Simulation summary

SiH2I2 adsorbed on the W(110)(2×1)-O surface with O in threefold hollows at 1/2 ML, coverage 0.88 per nm², intact by rev-vdW-DF2 (remark: at best metastable, as a reacted form is lower in r2SCAN+rVV10) → shortest bond from adsorbate I to surface W 3.11 Å